Computed values

DFT-r2SCAN gives a (11-20) slab of W6Mo [R-3] a vacuum work function of 4.4 eV.
DFT-r2SCAN gives the (012) surface of Ba5Rh14B10 [Fmmm] a vacuum work function of 2.1 eV.